[PBEsol] CsRuO3 (space group P21/c) (remark: not the ground state): formation energy per atom = -1.26 eV/atom
[rVV10] trigonal Li2ReI6 (space group P-31m, No. 162) (remark: not the ground state): formation energy per atom = -0.86 eV/atom
[HSE06+D3(BJ)] TiSn2Se6 (space group R-3) (remark: doubtful: it includes the strain energy of another functional's geometry): formation energy per atom = -0.64 eV/atom
[PET-OMat-S (machine-learned potential)] tetragonal KAgH3 (space group I4/mmm, No. 139): formation energy per atom = -0.01 eV/atom
[LDA] tetragonal ZrMoNi2Si4 (space group P4mm, No. 99) (remark: doubtful: it includes the strain energy of another functional's geometry): formation energy per atom = -0.62 eV/atom
[PET-OMat-S (machine-learned potential)] tetragonal Mn4PdPtNi4 (space group P4/m, No. 83): formation energy per atom = -0.14 eV/atom
[r2SCAN] orthorhombic PbSn2HgTe4 (space group Imma, No. 74), Imma order with 46% unlike pairs: formation energy per atom = -0.26 eV/atom
[SCAN] hexagonal Mg2Lu2O5 (space group P63/mmc, No. 194) (remark: doubtful: it includes the strain energy of another functional's geometry): formation energy per atom = -3.34 eV/atom
[PBEsol] hexagonal Zr6IrSe2 (space group P-62m, No. 189): formation energy per atom = -0.88 eV/atom
[PBEsol] cubic zinc nitride fluoride (space group Fd-3m, No. 227): formation energy per atom = -0.71 eV/atom
[LDA] rhombohedral PoSe2 (space group R-3m, No. 166): formation energy per atom = -0.11 eV/atom
[PBEsol] tetragonal Pb3ZnS4 (space group P4/mmm, No. 123): formation energy per atom = -0.47 eV/atom